Calculated properties

* chalcopyrite AgAlS2 (I-42d): MS-PBEl ΔE (vs. Ama2 phase) -107.6 meV per atom
* orthorhombic CrBrI2 (Cmcm): r2SCAN meta-GGA (remark: not the ground state; doubtful: it includes the strain energy of another functional's geometry) ΔE (vs. Ama2 phase) -4.15 meV per atom